{"compound": "TS geometry for migration of atomic hydrogen into Mo(110)", "system": "most weakly held atom of an adsorbed H layer, 10.7 atoms per nm² (6 per cell), remainder left on the surface, between the shallow (≤ 2.15 Å) and deeper (2.15–4.3 Å) minima, both lowest-energy sites", "method": "rev-vdW-DF2", "H vibrational frequency (lower of two transverse modes, frozen lattice) [cm-1]": 1243, "wavenumber ν̃ of the higher of two localised H modes across the path in a static lattice [cm-1]": 2029}
{"compound": "TS geometry for migration of atomic hydrogen into Cu(100)", "system": "end states: most stable surface site and most stable subsurface site down to 2.15 Å, moving atom: the most weakly adsorbed of 6 H per cell (10.2 nm⁻²), others remain adsorbed", "method": "rev-vdW-DF2", "remark": "rough, as the saddle is mainly a motion of other atoms; the saddle leads to a state with another adatom moved", "H vibrational frequency (lower of two transverse modes, frozen lattice) [cm-1]": 474, "wavenumber ν̃ of the higher of two localised H modes across the path in a static lattice [cm-1]": 757}
{"compound": "H at a subsurface interstitial site of the N-terminated ε-phase TaN(10-11) surface", "system": "8 H adatoms per cell (9.5 nm⁻²), the most weakly bound one moved to its preferred site between 2.15 and 4.3 Å deep while the rest remain adsorbed", "method": "rev-vdW-DF2", "H local vibrational mode (LVM) frequency, lowest of three, host frozen [cm-1]": 1172, "median of the three hydrogen vibration frequencies in the rigid-lattice approximation [cm-1]": 1209, "frequency ν of the stiffest of the three localized H modes with the host held fixed [cm-1]": 1475}